Computed values

* calcium phosphide (Ca2P) [No. 166]: r²SCAN density of states within about 0.2 eV of the Fermi level 0.505 states/eV per atom, mean Fermi velocity 3.521 10⁵ m/s
* zirconium tantalum iridium silicide (ZrTaIr2Si2) [No. 31], (100) surface plane, 7.7 Å thick film: r²SCAN density of states within about 0.2 eV of the Fermi level 0.606 states/eV per atom